{"formula": "Hf1 S6 Sn1 Zr1", "sg": "R3, #146", "xc": "HSE06+D3(BJ)", "remark": "without LO-TO splitting", "ω_max(Γ) [cm^-1]": 344}
{"formula": "Al3 N2 P1", "sg": "P3m1, #156", "xc": "HSE06", "remark": "without LO-TO splitting", "ω_max(Γ) [cm^-1]": 799}
{"formula": "Ga1 In4 N1 Sb4", "sg": "R3m, #160", "xc": "PET-MAD-S 1.6 (machine-learned potential)", "remark": "without LO-TO splitting", "ω_max(Γ) [cm^-1]": 522}
{"formula": "B3 W2", "sg": "Imm2, #44", "xc": "r2SCAN", "remark": "without LO-TO splitting", "ω_max(Γ) [cm^-1]": 824}
{"formula": "Ru1 Se1 Zr1", "sg": "F-43m, #216", "xc": "PET-OMat-S (machine-learned potential)", "remark": "without LO-TO splitting", "ω_max(Γ) [cm^-1]": 227}
{"formula": "Ba2GaTaO6", "sg": "Fm-3m", "xc": "MACE-MPA-0+D3(BJ) (machine-learned potential)", "remark": "without LO-TO splitting", "ω_max(Γ) [cm^-1]": 764}
{"formula": "I1 La1 Na2 O6", "sg": "R-3, #148", "case": "(11-20) biaxial strain, ε = -2%", "xc": "r2SCAN", "remark": "without LO-TO splitting", "ω_max(Γ) [cm^-1]": 768}
{"formula": "Au2 Pt1 Zn1", "sg": "I-4m2, #119", "xc": "MACE-MPA-0 (machine-learned potential)", "remark": "without LO-TO splitting", "ω_max(Γ) [cm^-1]": 143}
{"formula": "Al1 In2 Pd9", "sg": "Immm, #71", "case": "(001) biaxial strain, ε = +0.8%", "xc": "r2SCAN", "remark": "without LO-TO splitting", "ω_max(Γ) [cm^-1]": 245}
{"formula": "Cu1 Nb1 Ni1 Ta1", "sg": "P4mm, #99", "xc": "PBEsol", "remark": "without LO-TO splitting", "ω_max(Γ) [cm^-1]": 234}
{"formula": "Ni5 V1", "sg": "C2/m, #12", "xc": "r2SCAN", "remark": "without LO-TO splitting", "ω_max(Γ) [cm^-1]": 284}
{"formula": "IrIn6", "sg": "P4/mmm", "xc": "HISS", "remark": "without LO-TO splitting", "ω_max(Γ) [cm^-1]": 164}
{"formula": "Li1 O8", "sg": "Cm, #8", "case": "under 6 GPa", "xc": "HSE06", "remark": "without LO-TO splitting", "ω_max(Γ) [cm^-1]": 1638}
{"formula": "Cu2Sb-type MnAlGe", "sg": "P4/nmm", "case": "-2% biaxial strain in the (110) plane", "xc": "MACE-MPA-0 (machine-learned potential)", "remark": "without LO-TO splitting", "ω_max(Γ) [cm^-1]": 322}
{"formula": "Sc1 Y1 Zn4", "sg": "C2/m, #12", "xc": "r2SCAN", "remark": "without LO-TO splitting", "ω_max(Γ) [cm^-1]": 224}
{"formula": "Rb2SeBr4", "sg": "I4/mmm", "case": "-1% biaxial strain in the (110) plane", "xc": "r2SCAN", "remark": "without LO-TO splitting", "ω_max(Γ) [cm^-1]": 167}